Simulation summary

formula; symmetry; functional; result; experimental value
NaTiON; Pbcm; DFT (r2SCAN); "DOS effective mass of electrons mde 1.01 m₀; minimum directional electron effective mass 0.12 m₀; vertical energy gap from the conduction band edge to the next band up 2.09 eV; DOS effective mass md* for holes 0.72 m₀; effective hole mass mh* along the direction of smallest mass 0.12 m₀; separation ΔE between the top valence band and the next lower band at the hole band edge 1.06 eV"; -
demicheleite-(I) (BiSI); Pnma; r2SCAN+D4; "DOS effective mass of electrons mde 1.26 m₀; smallest splitting between the lowest and next conduction bands near the conduction band minimum 0.00 eV; minimum directional electron effective mass 0.25 m₀; maximum directional electron effective mass 1.63 m₀; vertical energy gap from the conduction band edge to the next band up 0.10 eV; DOS effective mass md* for holes 4.63 m₀"; -
Li4Mn2CuAs3; P63/mmc; DFT (r2SCAN); "DOS effective mass of electrons mde 7.60 m₀; minimum directional electron effective mass 2.46 m₀; maximum directional electron effective mass 4.47 m₀; vertical energy gap from the conduction band edge to the next band up 0.04 eV; DOS effective mass md* for holes 1.24 m₀; effective hole mass mh* along the direction of smallest mass 0.21 m₀"; -
TaO2I; Cmcm; DFT (r2SCAN); "DOS effective mass of electrons mde 1.24 m₀; minimum directional electron effective mass 0.27 m₀; vertical energy gap from the conduction band edge to the next band up 0.38 eV; DOS effective mass md* for holes 1.69 m₀; effective hole mass mh* along the direction of smallest mass 0.44 m₀; mh* along the heaviest direction 2.14 m₀"; -
PdPt3S4; P42/m; r2SCAN+rVV10; "DOS effective mass of electrons mde 0.97 m₀; minimum directional electron effective mass 0.57 m₀; maximum directional electron effective mass 1.48 m₀; vertical energy gap from the conduction band edge to the next band up 1.28 eV; DOS effective mass md* for holes 4.24 m₀; effective hole mass mh* along the direction of smallest mass 0.62 m₀"; -
MnNbO4; I41md; r2SCAN+rVV10; "DOS effective mass of electrons mde 9.64 m₀; minimum directional electron effective mass 4.87 m₀; maximum directional electron effective mass 5.24 m₀; vertical energy gap from the conduction band edge to the next band up 0.14 eV; DOS effective mass md* for holes 8.98 m₀; effective hole mass mh* along the direction of smallest mass 1.61 m₀"; -
LiIBr2; P42/m; r2SCAN+D4; "DOS effective mass of electrons mde 4.37 m₀; smallest splitting between the lowest and next conduction bands near the conduction band minimum 0.05 eV; minimum directional electron effective mass 0.57 m₀; maximum directional electron effective mass 5.31 m₀; vertical energy gap from the conduction band edge to the next band up 0.13 eV; DOS effective mass md* for holes 1.53 m₀"; -
Cu2MoSe4; I-42m; DFT (r2SCAN); "DOS effective mass of electrons mde 3.96 m₀; minimum directional electron effective mass 1.38 m₀; maximum directional electron effective mass 14.57 m₀; vertical energy gap from the conduction band edge to the next band up 0.03 eV; DOS effective mass md* for holes 3.00 m₀; effective hole mass mh* along the direction of smallest mass 0.66 m₀"; -
SrCuScTe3; Cmcm; r2SCAN+rVV10; "DOS effective mass of electrons mde 0.76 m₀; minimum directional electron effective mass 0.34 m₀; maximum directional electron effective mass 1.30 m₀; vertical energy gap from the conduction band edge to the next band up 0.36 eV; DOS effective mass md* for holes 0.47 m₀; effective hole mass mh* along the direction of smallest mass 0.19 m₀"; -
BiCl3; Cmcm; DFT (r2SCAN); "DOS effective mass of electrons mde 0.66 m₀; electron effective mass along the lightest direction (r2SCAN) 0.36 m₀; maximum directional electron effective mass 1.63 m₀; vertical energy gap from the conduction band edge to the next band up 1.06 eV; DOS effective mass md* for holes 9.47 m₀; effective hole mass mh* along the direction of smallest mass 1.43 m₀"; -
TlFeSe2; I-4m2; DFT (r2SCAN); "DOS effective mass of electrons mde 2.06 m₀; minimum directional electron effective mass 1.29 m₀; maximum directional electron effective mass 10.71 m₀; vertical energy gap from the conduction band edge to the next band up 0.18 eV; DOS effective mass md* for holes 2.39 m₀; effective hole mass mh* along the direction of smallest mass 0.61 m₀"; -
BiI2Cl; Immm; r2SCAN+rVV10; "DOS effective mass of electrons mde 1.24 m₀; minimum directional electron effective mass 0.09 m₀; maximum directional electron effective mass 24.88 m₀; vertical energy gap from the conduction band edge to the next band up 1.90 eV; DOS effective mass md* for holes 2.51 m₀; effective hole mass mh* along the direction of smallest mass 1.06 m₀"; -
KNbO2; P63/mmc; DFT (r2SCAN); "DOS effective mass of electrons mde 3.41 m₀; minimum directional electron effective mass 0.49 m₀; vertical energy gap from the conduction band edge to the next band up 0.00 eV; DOS effective mass md* for holes 0.72 m₀; effective hole mass mh* along the direction of smallest mass 0.49 m₀; mh* along the heaviest direction 1.84 m₀"; -
SbBr3; P212121; r2SCAN+D3; "DOS effective mass of electrons mde 1.347 m₀; minimum directional electron effective mass 0.527 m₀; maximum directional electron effective mass 2.025 m₀; vertical energy gap from the conduction band edge to the next band up 0.00 eV; DOS effective mass md* for holes 7.197 m₀; effective hole mass mh* along the direction of smallest mass 1.908 m₀"; -
β-HfNBr; -; DFT (r2SCAN); "DOS effective mass of electrons mde 3.03 m₀; electron effective mass along the lightest direction (r2SCAN) 0.60 m₀; maximum directional electron effective mass 33 m₀; vertical energy gap from the conduction band edge to the next band up 1.28 eV; DOS effective mass md* for holes 1.36 m₀; effective hole mass mh* along the direction of smallest mass 0.56 m₀"; -
α-MoTe2; -; DFT (r2SCAN); "DOS effective mass of electrons mde 1.77 m₀; minimum directional electron effective mass 0.51 m₀; maximum directional electron effective mass 0.55 m₀; vertical energy gap from the conduction band edge to the next band up 0.75 eV; DOS effective mass md* for holes 1.71 m₀; effective hole mass mh* along the direction of smallest mass 1.08 m₀"; -
NaAuO2; Cmcm; DFT (r2SCAN); "DOS effective mass of electrons mde 1.66 m₀; minimum directional electron effective mass 0.47 m₀; maximum directional electron effective mass 3.22 m₀; vertical energy gap from the conduction band edge to the next band up 0.02 eV; DOS effective mass md* for holes 2.62 m₀; effective hole mass mh* along the direction of smallest mass 1.26 m₀"; -
InS; P4122; r2SCAN+rVV10; "DOS effective mass of electrons mde 1.06 m₀; minimum directional electron effective mass 0.16 m₀; maximum directional electron effective mass 0.76 m₀; vertical energy gap from the conduction band edge to the next band up 0.00 eV; DOS effective mass md* for holes 0.92 m₀; effective hole mass mh* along the direction of smallest mass 0.28 m₀"; InS (orthorhombic, Pnnm): electron mass 0.4 m_e
Tl3In5Se8; P422; r2SCAN+rVV10; "DOS effective mass of electrons mde 0.42 m₀; minimum directional electron effective mass 0.41 m₀; maximum directional electron effective mass 0.45 m₀; vertical energy gap from the conduction band edge to the next band up 1.23 eV; DOS effective mass md* for holes 0.59 m₀; effective hole mass mh* along the direction of smallest mass 0.34 m₀"; -
CdSb2S3Br2; P-3m1; r2SCAN+rVV10; "DOS effective mass of electrons mde 0.44 m₀; minimum directional electron effective mass 0.17 m₀; maximum directional electron effective mass 9.44 m₀; vertical energy gap from the conduction band edge to the next band up 1.04 eV; DOS effective mass md* for holes 7.85 m₀; effective hole mass mh* along the direction of smallest mass 0.93 m₀"; -
orthorhombic NaOH; -; r2SCAN+rVV10; "DOS effective mass of electrons mde 0.50 m₀; minimum directional electron effective mass 0.48 m₀; maximum directional electron effective mass 0.57 m₀; vertical energy gap from the conduction band edge to the next band up 5.00 eV; DOS effective mass md* for holes 5.45 m₀; effective hole mass mh* along the direction of smallest mass 0.94 m₀"; -
AgHgSBr; Pmma; r2SCAN+D4; "DOS effective mass of electrons mde 0.34 m₀; smallest splitting between the lowest and next conduction bands near the conduction band minimum 0.92 eV; minimum directional electron effective mass 0.27 m₀; maximum directional electron effective mass 0.45 m₀; vertical energy gap from the conduction band edge to the next band up 0.98 eV; DOS effective mass md* for holes 4.09 m₀"; -
PtSnS; Pca21; r2SCAN+rVV10; "DOS effective mass of electrons mde 0.62 m₀; minimum directional electron effective mass 0.20 m₀; maximum directional electron effective mass 0.33 m₀; vertical energy gap from the conduction band edge to the next band up 0.63 eV; DOS effective mass md* for holes 1.83 m₀; effective hole mass mh* along the direction of smallest mass 0.31 m₀"; -
KMn2AsSe; I4mm; r2SCAN+rVV10; "DOS effective mass of electrons mde 2.17 m₀; minimum directional electron effective mass 1.37 m₀; maximum directional electron effective mass 1.49 m₀; vertical energy gap from the conduction band edge to the next band up 0.27 eV; DOS effective mass md* for holes 1.63 m₀; effective hole mass mh* along the direction of smallest mass 0.31 m₀"; -